| Compound | Space group | Case | Method | Remark | Result |
|---|---|---|---|---|---|
| monoclinic HfO₂ | P2₁/c, no. 14 | substitutional lead on the hafnium site (Pb_Hf), total magnetic moment 1 μB for q = +1 and 0 μB for q = 0 | DD-r²SCAN | such values missed their lab check | energy of the effective phonon mode at charge +1, 1D configuration coordinate for the +1/0 transition 26 meV; E_rel (q = 0, from the q = +1 geometry) 1.31 eV; SHR in charge state 0, from the geometry of charge state +1 39; energy of the effective phonon mode at charge 0, 1D configuration coordinate for the +1/0 transition 29 meV; emission FWHM at 0 K for electron capture in charge state +1 0.54 eV |
| InGaZnO4 | P2/m | vacancy of Zn next to interstitial H, with its cations ordered, net spin 1 μB at charge 0 and 0 μB at charge -1 | DFT-r2SCAN | one charge is never the lowest (negative U); such values missed their lab check | energy of the effective phonon mode at charge 0, 1D configuration coordinate for the 0/-1 transition 26 meV; E_rel (q = -1, from the q = 0 geometry) 0.39 eV; SHR in charge state -1, from the geometry of charge state 0 7.4; energy of the effective phonon mode at charge -1, 1D configuration coordinate for the 0/-1 transition 34 meV; emission FWHM at 0 K for electron capture in charge state 0 0.36 eV |
| beta-Si₃N₄ | - | substitutional arsenic on the nitrogen site (As_N), N site surrounded by 3 Si atoms averaging 1.74 Å away, m_tot(q = +1) = 1 μB, m_tot(q = 0) = 0 μB, q = +1 not in its ground-state configuration | DFT-r2SCAN | one charge is never the lowest (negative U); such values missed their lab check | energy of the effective phonon mode at charge +1, 1D configuration coordinate for the +1/0 transition 37 meV; E_rel (q = 0, from the q = +1 geometry) 1.36 eV; SHR in charge state 0, from the geometry of charge state +1 27; energy of the effective phonon mode at charge 0, 1D configuration coordinate for the +1/0 transition 46 meV; emission FWHM at 0 K for electron capture in charge state +1 0.56 eV |